Simulation summary

Within HSE06, interstitial H near the interface of SiO2 on the polar faces of 4H-SiC (model 3) (5.0 Å into the 4H-SiC from interface 1, the Si face, (0001), of 4H-SiC against SiO2, bonded to 1 C + 1 Si at charge +1, bonded to 4 Si at charge -1) (remark: one site in one model) is found to have an integrated spin density in charge state +1 of 0.00 μ_B, a shortest bond length of the H atom, to C, charge state +1 of 1.104 angstrom and an intrinsic atomic orbital (IAO) partial charge of H in charge state +1 of 0.24 e. Mo on S's site beside a vacancy of S across the layer in free-standing monolayer 2H-MoS2 was studied in HSE06 (remark: such sites, shapes and spins missed their lab check), where its total magnetic moment (spin only) in charge state +1 equals 1 μ_B and its total magnetic moment (spin only) in charge state 0 equals 2 μ_B. an N dangling bond (backed by three Al) near the interface of Al2O3 on Al0.25Ga0.75N(0001) (1.3 Å into the Al0.25Ga0.75N from interface 2, the N face, (000-1), of Al0.25Ga0.75N against Al2O3) was studied in HSE06 (remark: one site in one model), where its integrated spin density in charge state 0 equals 1 μ_B, its shortest bond length of the N atom, to Al, charge state 0 equals 1.903 angstrom, its intrinsic atomic orbital (IAO) partial charge of N in charge state 0 equals -0.73 e and its maximum Hirshfeld spin moment on a single atom (N), charge state 0 equals 0.73 μ_B. Within HSE06, an O vacancy near the interface of monoclinic HfO2(001) on amorphous SiO2 (0.8 Å into the monoclinic HfO2 from interface 2, at a site bonded to 2 Hf) (remark: one site in one model) is found to have an integrated spin density in charge state +2 of 0.00 μ_B and a shortest distance between Hf atoms on opposite sides of the vacancy, charge state +2 of 4.14 angstrom. an As dangling bond (backed by one Al, one Ga and one In) with added F near the interface of Al2O3 on As-terminated In0.5Ga0.5As(001) (In0.5Ga0.5As side of interface 2 with Al2O3 (lower In0.5Ga0.5As(001) face, As-terminated), distance 0.8 Å) was studied in HSE06 (remark: one site in one model; the passivant doesn't stay bonded at the defect; the defect moves or rebonds away from this site), where its integrated spin density in charge state -1 equals 1 μ_B, its shortest bond length of the F atom, to Al, charge state -1 equals 1.738 angstrom, its intrinsic atomic orbital (IAO) partial charge of F in charge state -1 equals -0.59 e and its maximum Hirshfeld spin moment on a single atom (As), charge state -1 equals 0.68 μ_B. Within r²SCAN, an extra Li atom in silicon-rich hydrogenated amorphous silicon nitride (SiN:H) with 13% H (charge +1, mean over cells' lowest sites) (remark: the glass is a bond-switching model) is found to have a total spin moment M_tot of 0 μ_B. Within HSE06, a Ga dangling bond (backed by three N) with added H near the interface of SiO2 on GaN(1-100) (distance from interface 1 into the GaN: 0.6 Å) (remark: one site in one model; the passivant doesn't stay bonded at the defect; the defect moves or rebonds away from this site) is found to have an integrated spin density in charge state +1 of 1 μ_B and a maximum Hirshfeld spin moment on a single atom (Ga), charge state +1 of 0.53 μ_B. Within HSE06, substitutional nitrogen (N_O) with additional hydrogen near the a-Al2O3/a-InGaZnO4 heterointerface (depth in a-InGaZnO4 = 2.5 Å, relative to interface 1) (remark: one site in one model; the passivant doesn't stay bonded at the defect) is found to have an integrated spin density in charge state +4 of 2 μ_B and a maximum Hirshfeld spin moment on a single atom (N), charge state +4 of 1.19 μ_B. Within HSE06, Nb_W–H_ad complex in free-standing monolayer 2H-WSe2 (remark: the same atoms are lower as another defect; such sites, shapes and spins missed their lab check) is found to have a total magnetic moment (spin only) in charge state 0 of 0.0 μ_B, a d_min(Nb–H) in charge state 0 of 1.88 angstrom, a q_Bader(Nb), charge state 0 of 1.44 e, a d_min(H–Se) in charge state 0 of 1.67 angstrom, a q_Bader(H), charge state 0 of -0.07 e and a total magnetic moment (spin only) in charge state -1 of 1 μ_B. missing O atom with F added, near the boundary of amorphous HfO2 on amorphous InGaZnO4 (depth in a-InGaZnO4 = 2.4 Å, relative to interface 1) was studied in HSE06 (remark: one site in one model), where its integrated spin density in charge state +1 equals 0.00 μ_B, its shortest bond length of the F atom, to Ga, charge state +1 equals 1.881 angstrom and its intrinsic atomic orbital (IAO) partial charge of F in charge state +1 equals -0.48 e. an O vacancy with added 2 H near the interface of amorphous SiO2 on amorphous InGaZnO4 (model 2) (1.3 Å into the amorphous InGaZnO4 from interface 2) was studied in HSE06 (remark: one site in one model), where its integrated spin density in charge state +2 equals 0.00 μ_B. an O vacancy with added H near the interface of amorphous Al2O3 on amorphous In3GaZn2O8 (0.4 Å into the amorphous In3GaZn2O8 from interface 1) was studied in HSE06 (remark: one site in one model), where its integrated spin density in charge state +1 equals 0.00 μ_B, its shortest bond length of the H atom, to Ga, charge state +1 equals 1.637 angstrom and its intrinsic atomic orbital (IAO) partial charge of H in charge state +1 equals -0.29 e. Within HSE06+D3(BJ), an S vacancy near the interface of amorphous HfO2 on monolayer WS2 (1.5 Å into the monolayer WS2 from interface 1, at a site bonded to 3 W) (remark: one site in one model) is found to have an integrated spin density in charge state -1 of 1 μ_B, a shortest distance between W atoms on opposite sides of the vacancy, charge state -1 of 3.01 angstrom and a maximum Hirshfeld spin moment on a single atom (W), charge state -1 of 0.43 μ_B. Within HSE06, substitutional Bi on the O site in freestanding BiOCl monolayer (remark: the same atoms are lower as another defect; such sites, shapes and spins missed their lab check) is found to have a total magnetic moment (spin only) in charge state +1 of 0.0 μ_B, a total magnetic moment (spin only) in charge state 0 of 1 μ_B, a total magnetic moment (spin only) in charge state -1 of 0.0 μ_B and a total magnetic moment (spin only) in charge state -2 of 1 μ_B. Within r2SCAN+rVV10, one Ne atom on free-standing monolayer 1H-WSe2 with two Se vacancies, one in each face and as close as they can be (physisorbed) is found to have a net spin magnetic moment μs of 0.00 μ_B. Within HSE06, missing N atom near the interface of a Si3N4 film on Si(001) (site in the amorphous Si3N4 film, 0.2 Å off interface 2, CN = 3 (Si)) (remark: one site in one model) is found to have an integrated spin density in charge state 0 of 1 μ_B, a shortest distance between Si atoms on opposite sides of the vacancy, charge state 0 of 2.49 angstrom and a maximum Hirshfeld spin moment on a single atom (Si), charge state 0 of 0.37 μ_B. Within r²SCAN, an interstitial Mo impurity in a-Si:H with hydrogen concentration of 10 at.% (charge state +2, averaged over the lowest-energy site in each cell) (remark: a learned potential made the glass; charge or spin leaves the guest in some cells) is found to have a total spin moment M_tot of 0 μ_B. O vacancy near the amorphous Al2O3/amorphous InGaZn4O7 interface (site in the amorphous InGaZn4O7 film, 2.6 Å off interface 2, CN = 3 (In)) was studied in HSE06 (remark: one site in one model), where its integrated spin density in charge state +2 equals 0.00 μ_B and its shortest distance between In atoms on opposite sides of the vacancy, charge state +2 equals 3.30 angstrom. Within r2SCAN+rVV10, one H2 molecule on free-standing graphene with a divacancy whose 4 rim atoms are replaced by N (dissociated and chemisorbed) (remark: one such state, which may not be the lowest) is found to have a net spin magnetic moment μs of 0.00 μ_B. an O vacancy near the Al2O3/4H-SiC(0001) interface (interface 2, 4H-SiC (000-1) (C face)/amorphous Al2O3, d = 5.3 Å into the Al2O3, site bonded to 3 Al atoms) was studied in HSE06 (remark: one site in one model), where its integrated spin density in charge state +2 equals 0.00 μ_B and its shortest distance between Al atoms on opposite sides of the vacancy, charge state +2 equals 3.38 angstrom. Within HSE06, Ni on Se's site in free-standing monolayer 2H-MoSe2 (remark: such sites, shapes and spins missed their lab check) is found to have a total magnetic moment (spin only) in charge state +1 of 1 μ_B, a d_min(Ni–Mo) in charge state +1 of 2.62 angstrom, a q_Bader(Ni), charge state +1 of 0.17 e, a d_min(Ni–Mo) in charge state 0 of 2.54 angstrom, a q_Bader(Ni), charge state 0 of 0.09 e and a d_min(Ni–Mo) in charge state -1 of 2.59 angstrom. Within HSE06, Au adsorbed on free-standing monolayer 1T-SnS2 (remark: such sites, shapes and spins missed their lab check) is found to have a total magnetic moment (spin only) in charge state +2 of 1 μ_B, a d_min(Au–S) in charge state +2 of 2.31 angstrom, an Au atom height h relative to the outer atomic plane of the sheet at charge +2 of 0.47 angstrom, a q_Bader(Au), charge state +2 of 0.26 e, a total magnetic moment (spin only) in charge state +1 of 0.0 μ_B and a d_min(Au–S) in charge state +1 of 2.30 angstrom. a Si vacancy near the SiO2/Si0.75Ge0.25(001) interface (Si0.75Ge0.25 strained to Si) (0.6 Å deep in Si0.75Ge0.25 from interface 2, site coordinated by 2 O and 2 Si) was studied in HSE06 (remark: one site in one model), where its integrated spin density in charge state 0 equals 0.00 μ_B and its d_min(O-Si) across the vacancy, q = 0 equals 1.63 angstrom. Within HSE06, an N vacancy near the interface of pseudomorphic Al0.25Ga0.75N on GaN(0001) (1.6 Å into the Al0.25Ga0.75N from interface 2, the N face, (000-1), of GaN against Al0.25Ga0.75N, at a site bonded to 1 Al + 3 Ga) (remark: one site in one model) is found to have an integrated spin density in charge state +2 of 1 μ_B, a shortest distance between Ga atoms on opposite sides of the vacancy, charge state +2 of 3.53 angstrom and a maximum Hirshfeld spin moment on a single atom (Ga), charge state +2 of 0.16 μ_B. a single chlorine atom adsorbed on a suspended MoSi2N4 monolayer was studied in HSE06 (remark: such sites, shapes and spins missed their lab check), where its total magnetic moment (spin only) in charge state +1 equals 0.0 μ_B, its d_min(Cl–Si) in charge state +1 equals 2.03 angstrom, its Cl atom height h relative to the outer atomic plane of the sheet at charge +1 equals 2.59 angstrom, its q_Bader(Cl), charge state +1 equals -0.76 e, its total magnetic moment (spin only) in charge state 0 equals 1 μ_B and its d_min(Cl–Si) in charge state 0 equals 2.05 angstrom. Al2O3/GaN(0001) interface with a nearby nitrogen vacancy (depth 0.9 Å in GaN, interface 2 = N-polar (000-1) GaN meeting Al2O3, 1 Al + 3 Ga nearest neighbours) was studied in HSE06 (remark: one site in one model), where its integrated spin density in charge state +1 equals 0.00 μ_B and its shortest distance between Ga atoms on opposite sides of the vacancy, charge state +1 equals 3.01 angstrom. Within HSE06, the O interstitial near the interfaces of a HfO2/SiO2/Si(001) gate stack (in amorphous SiO2, 1.1 Å from interface 1 (SiO2 on the top Si(001) surface), bonded to 2 Si for q = 0 and 2 Si for q = -2) (remark: one site in one model; the defect moves or rebonds away from this site; its depth differs with its charge) is found to have an integrated spin density in charge state -2 of 0.00 μ_B, a shortest bond length of the O atom, to Si, charge state -2 of 1.584 angstrom and an intrinsic atomic orbital (IAO) partial charge of O in charge state -2 of -0.92 e. Within HSE06, an O vacancy with added S near the interface of amorphous HfO2 on amorphous In3GaZn2O8 (0.1 Å into the amorphous HfO2 from interface 1) (remark: one site in one model) is found to have an integrated spin density in charge state +1 of 1 μ_B, a shortest bond length of the S atom, to Zn, charge state +1 of 2.295 angstrom, an intrinsic atomic orbital (IAO) partial charge of S in charge state +1 of -0.44 e and a maximum Hirshfeld spin moment on a single atom (O), charge state +1 of 0.42 μ_B. an N vacancy in the near-interface region of Si3N4 on polar-face Al0.25Ga0.75N (depth 0.8 Å in Al0.25Ga0.75N, interface 2 = N-polar (000-1) Al0.25Ga0.75N meeting Si3N4, 3 Ga + 1 Si nearest neighbours) was studied in HSE06 (remark: one site in one model), where its integrated spin density in charge state +3 equals 0.00 μ_B and its d_min(Si-Ga) across the vacancy, q = +3 equals 3.74 angstrom. Within HSE06, F on Se's site in free-standing monolayer 1T-HfSe2 (remark: such sites, shapes and spins missed their lab check) is found to have a total magnetic moment (spin only) in charge state +1 of 0.0 μ_B, a d_min(F–Hf) in charge state +1 of 2.18 angstrom and a q_Bader(F), charge state +1 of -0.83 e. interstitial H near the a-Hf0.5Zr0.5O2/a-SiO2 interface (amorphous SiO2 layer, 1.3 Å away from interface 1, bonded to 1 oxygen when the charge is +1 and to 1 silicon when it is -1) was studied in HSE06 (remark: one site in one model), where its integrated spin density in charge state +1 equals 0.00 μ_B, its shortest bond length of the H atom, to O, charge state +1 equals 0.963 angstrom and its intrinsic atomic orbital (IAO) partial charge of H in charge state +1 equals 0.44 e. a pristine free-standing h-BN monolayer with one Br atom on its surface (at the TS for diffusion through the layer) was studied in rev-vdW-DF2 on r2SCAN+rVV10 geometries (remark: bonds of the sheet break open), where its net spin magnetic moment μs equals 1 μ_B.